DFT results

Within r2SCAN, the Σ17(410) CSL boundary of Cu is found to have a γGB of 0.98 J/m2, an excess volume of 0.291 Å and a RA product of 0.126 fΩ m².